Calculated properties

crystal, system, theory, remark, initial-state O 1s binding-energy shift (relative to its element's mean in the defect-free film) [eV], initial-state O 1s binding-energy shift (relative to the same atom without the defect) [eV]
InGaZnO₄ quenched into the amorphous state at 270 K ps⁻¹, "O atom (bonded to 3 In; 2.91 Å from the defect) at an O vacancy (charge 0; the missing O was bonded to 2 In, 1 Ga and 1 Zn; nearest metals Ga at 1.6 Å, In at 1.9 Å, Zn at 2.0 Å, In at 2.3 Å and In at 3.6 Å)", r2SCAN, not checked against measurements; a learned potential made the glass; with the core hole its sign may differ, -0.34, 0.06